Calculated properties

formula	space group	system	functional	surface energy [J/m²]
HfTa3Ir4Sn4	P-43m, no. 215	(1 1 0) surface	DFT (r2SCAN)	2.08
SrInGaAs2	P63mc	(10-10) surface	DFT (r2SCAN)	0.64
cubic K2Sn2O3	-	(2 0 1) surface	DFT (r2SCAN)	0.56
NiZnAl4	P4/nbm, no. 125	(1 1 0) surface, spin-restricted	DFT (r2SCAN)	1.12
LuMgHf2N4	Imma, no. 74	(0 0 1) surface	DFT-PBEsol	1.46
Ir4Si3As	Cmc21, no. 36	(1 0 0) surface	DFT (r2SCAN)	1.69
Ti8NbGa2SbH3	P4/mmm, no. 123	(1 1 3) surface	DFT (r2SCAN)	1.57
Rh3AlBi2	P-62m, no. 189	(21-31) surface	r2SCAN+rVV10	1.01